Calculated properties

a photodiode's simulation (drift-diffusion, with HSE06's gap and AMSET on r2SCAN's bands) run on trizinc tellurate (space group R-3), wavelength: 193, thickness: 1200, diameter: 40, bias: 3, gap: HSE06, bands: semilocal finished: quantum efficiency at 193 nm = 100 %, saturation current density = 1556.5 A/cm²